| Compound | Case | Theory | Remark | Minimum removal energy over the sites sampled, any ligands coming from the surface [eV] |
|---|---|---|---|---|
| hydroxylated (010) face of beta-Ga$_2$O$_3$, bearing 5.8 terminal and 5.8 bridging OH per square nanometer, onto which 1.5 HCl per square nanometer have been adsorbed | removal of one surface atom as H2O(g), 1.37 nm² cell | RPBE//r2SCAN+rVV10 | not checked against measurements; an upper bound | 0.29 |